DFT results

| Crystal | System | Method | Remark | Adlayer formation energy per adsorbate at 2.4/nm², with gas-phase O2 as the reference state [eV] |
|---|---|---|---|---|
| an adlayer of atomic O on Al/Cu-terminated η2-CuAl(001) (axes b < c < a) | 1.23 nm² cell | RPBE//rev-vdW-DF2 | not checked against measurements; lies above a mixture of thinner and denser layers in rev-vdW-DF2 | -3.40 |